Computed values

Compound  Space group  Theory  Volume [Å³/atom]
Cu3 Ga3 Ge4 Hg2 Te16  P2  HSE06  30.8
ε-lutetium sesquisulfide  -  r2SCAN  23.7